Calculated properties

ordered HfSb0.25As0.25P0.5 (11-20) (P-6m2), 9.3 Å film
functional: rev-vdW-DF2
electron work function: 4.26 eV